formula; space group; system; functional; remark; result
polar Pca2₁ HfO2 containing Sr on 3.12% of cation sites together with compensating O-site vacancies on 1.56% of O sites; -; film orientation (111), biaxial strain -1%, alloy model: one Hf31SrO63 SQS, domain state: single, tensor axes: 1 = long axis, 3 = P direction from the fluorite reference; r²SCAN; not checked against measurements; effective d33 of a film clamped by its substrate, along the film normal -3.05 pm/V
WSi2; I4/mmm; freestanding 0.68 nm (110) film, slab of 3 atomic layers, ordered F adlayer (5.6 atoms/nm²) on the top surface; r²SCAN; magnetic here, unlike the bulk, perhaps spuriously; "separation of atomic planes 1 and 2 from the top after relaxation 2.283 Å; separation of atomic planes 2 and 3 from the top after relaxation 2.265 Å"
isolated neutral He–Ba atom pair; -; lowest electronic state found, head-on collision, vs. center-of-mass energy; scalar-relativistic LDA; not checked against measurements; "classical turning point at 1 eV 2.004 Å; classical turning point at 3 eV 1.683 Å; classical turning point at 10 eV 1.336 Å; classical turning point at 30 eV 1.014 Å; classical turning point at 100 eV 0.714 Å; classical turning point at 300 eV 0.4865 Å"
amorphous ternary oxide containing indium and gallium in a mole ratio of 1 to 1; -; "In atom (bonded to 5 O and 1 H; to 6 O without the defect; 1.97 Å from the defect) at an O vacancy holding one H (charge +1; as H on metal; the missing O was bonded to 1 In and 2 Ga; nearest metals Ga at 1.8 Å, In at 2.0 Å, Ga at 2.7 Å, Ga at 3.0 Å and In at 3.2 Å)"; r²SCAN; "not checked against measurements; a learned potential made the glass; without the cell's charged background, about 0.2 eV higher per unit of positive charge; with the core hole its sign may differ"; "initial-state contribution to the In 1s binding energy shift from the average over In atoms in the defect-free film 0.34 eV; In 1s binding energy shift in the initial-state approximation, relative to the same atom without the defect 0.43 eV"